Computed values

When Y6Co2Ga in Immm is calculated with r²SCAN, the V/N is 25 Å³/atom.